Simulation summary

| compound | space group | theory | remark | energy of mixing from Ge2TeSe6 and Ge2TeS6 in the C2/m structure [meV/atom] |
|---|---|---|---|---|
| Ge2TeSe2S4 | C2/m | HSE | doubtful: it includes the strain energy of another functional's geometry | 19.56 |